At the r2SCAN level, PbSr (Cmcm, orthorhombic) shows a lightness (L*) of 76, a color coordinate a* of 0.00, a CIE b* of -3 and a C* (CIELAB color) of 3.
According to r2SCAN, Zn2IrNb (Pmmn, orthorhombic) has a first-neighbor distance r(Zn–Zn) of 2.55 angstrom and a NN Nb–Ir separation of 2.58 angstrom.
At the r2SCAN level, OsRbF6 (R-3m, rhombohedral) shows an Os-projected spin moment magnitude from a calculation with spin-orbit coupling of 1.37 μB.
At the r2SCAN level, Mg6Pd2Pt (P-3m1) shows a free-carrier plasma energy without interband screening of 6.40 eV, a lowest unscreened intraband plasma energy over electric-field directions of 6.13 eV, a lowest-energy plasmon of 8.65 eV, a localised surface plasmon Q factor (−ε1/ε2) for 633 nm light of 0.93, an αs (opaque sample) of 25 % and a visible light transmission (VLT) through a 10 nm film of 34 %.
At the r2SCAN level, Mn2CrSi (Fm-3m) (remark: elastically unstable) shows a ρ of 5.83 g/cm3.
According to r2SCAN+rVV10, UPb2Na3Se6 (C2/m, monoclinic) has a calculated energy band gap of 1.18 eV.
At the r2SCAN level, Mn12Sr2P7 (P-6, hexagonal) shows an atomic volume of 15.2 Å³/atom.
At the r2SCAN level, Sr2Ge2Si (C2/m) shows a maximum ρλ over the transport axes of 79.6 ×10⁻¹⁶ Ω m².